PBEsol gives Cr8Co (No. 12) a N(E) within ~0.4 eV of E_F of 1.046 states/eV per atom, an electron spin polarization in an energy window around E_F of 7.78 % and a maximum site-projected spin moment of 1.253 Bohr magnetons. SOGGA predicts that C_N (site 3 of 3) in Hf5NbN6 (No. 187) (on 1 of 24 sublattice sites) has a N(E) within ~0.4 eV of E_F of 0.260 states/eV per atom. HSE06+D3 predicts that N_O (1-fold site) in selenious anhydride (No. 19) (on 1 of 16 sublattice sites) has a calculated maximum gap around the Fermi energy of 2.291 eV, a calculated E_LUMO − E_HOMO of 2.291 eV, a cell spin magnetic moment of 1 Bohr magnetons and a maximum site-projected spin moment of 0.614 Bohr magnetons. PBEsol predicts that a (10-10) slab of SrAgIn (No. 189) (13.5 Å thick film) has a N(E) within ~0.2 eV of E_F of 0.613 states/eV per atom. r2SCAN predicts that Sn_Bi in a sheet of MgBi2Te4 (on 1 of 8 sublattice sites) (remark: doubtful) has a work function φ of 5.10 eV. EAM (force field) gives Ti6Ta2Mo (No. 147) (remark: doubtful) a B_0 of 128 GPa. r2SCAN gives Cd_Ag in Au3Ag2In3 (No. 193) (on 1 of 8 sublattice sites) a length of lattice vector a of 8.120 Å, a lattice parameter c of 5.787 Å, an avg. dopant–NN distance (14 neighbors) of 3.095 Å and a ΔV/V (per-atom volumes) of 0.524 %. r2SCAN gives Sr2RuPt3Ge4 (No. 115) a N(E) within ~0.4 eV of E_F of 0.398 states/eV per atom. MACE-MPA-0+D3(BJ) (machine-learned potential) predicts that CaHgO2 (No. 12) has a mean atomic volume of 17.4 Å³/atom. SCAN+rVV10 predicts that a (110) slab of MgSc3Pd2 (No. 123) (11.9 Å thick film) has a calculated energy gap of 0.00 eV. r2SCAN+SOC gives a (10-10) slab of tungsten tetraboride (No. 194) (10.2 Å thick film) a N(E) within ~0.2 eV of E_F of 0.219 states/eV per atom. AM05 predicts that Bi substituting for Sn in Pb3SnO6 (R-3) (1 in 4) (remark: doubtful: it includes the strain energy of another functional's geometry) has a substitution energy of 2.12 eV.